Computed values

Compound & Space group & Case & Method & Remark & Energy relative to the Pmmn structure [meV/atom] \\
\hline
SnInCu$_2$ & Pmmn & input structure in space group P21/m & rVV10 & doubtful: it includes the strain energy of another functional's geometry & 0.010 \\
Ag3Sn & Imm2 & - & SCAN & doubtful: it includes the strain energy of another functional's geometry & 44.85 \\